[DFT-LDA] AgCuCdSiSe4 (I-4, No. 82) (remark: without LO-TO splitting): highest optical phonon frequency at Γ = 402 cm^-1
[DFT (PBEsol)] Ba2PdO4 (Cmmm, No. 65): volume = 19 A^3/atom